## BaCaSn (Pnma), neutral Ca vacancy
r2SCAN+rVV10 results
net moment change per monovacancy (ΔM$_{vac}$): 0.95 μB

## Ti$_4$C$_3$N (No. 221), neutral N vacancy
r2SCAN meta-GGA results
net moment change per monovacancy (ΔM$_{vac}$): 0.00 μB